DFT (r2SCAN) predicts that the (11-20) face of vanadium(II) sulfide (P-6m2, #187) (7.8 Å thick film) (remark: doubtful) has a vacuum work function of 3.93 eV.
DFT (r2SCAN) predicts that a (010)-oriented film of Y2NiGe (with a thickness of about 8 Å, orientation given in the ordered crystal's own axes) has a vacuum work function of 3.22 eV.
DFT (PBEsol) predicts that the (10-10) face of ScAu5 (P-62m, #189) (13.0 Å thick film) has a vacuum work function of 4.83 eV.
DFT-LDA predicts that the (100) surface of TiPSe (Immm) (10.0 Å film) has a vacuum work function of 5.05 eV.
DFT (r2SCAN) gives the (1 1 0) face of Zr4WZn3 (P4/mmm, #123) (9.5 Å thick film) a vacuum work function of 4.22 eV.
mTASK predicts that the (10-11) face of NiAl6 (R-3, #148) (13.8 Å thick film) has a vacuum work function of 3.89 eV.
r²SCAN+rVV10 predicts that the (101) surface of Ta5Fe (P4/mmm) (6.0 Å film) has a vacuum work function of 3.83 eV.
DFT-LDA gives the (1 1 0) face of Sc5CoAg4 (P4/mmm, #123) (6.9 Å thick film) a vacuum work function of 3.27 eV.